The (010) face of monoclinic BiNbO4 in No. 15 (11.2-Å-thick slab) was studied in HISS+SOC, where its electron affinity equals 4.78 eV.
The (100) surface of MgCd2S2Se in Imm2 (4.1 Å film) was studied in mTASK, where its electron affinity equals 2.16 eV.